Simulation summary

Q: What does AFQMC give for cesium borohydride (CsBH4) (space group No. 216)?
A: The atomisation energy per atom is 3.159 eV/atom.

Q: What does AFQMC give for thallium bismuth selenide (TlBiSe2) (space group No. 160)?
A: The atomisation energy per atom is 3.022 eV/atom.

Task: estimate the AFQMC result for SnSeS (space group No. 24).
Answer: atomisation energy per atom 3.412 eV/atom

Task: estimate the AFQMC result for K2BrCl (space group P-6m2).
Answer: atomisation energy per atom 3.154 eV/atom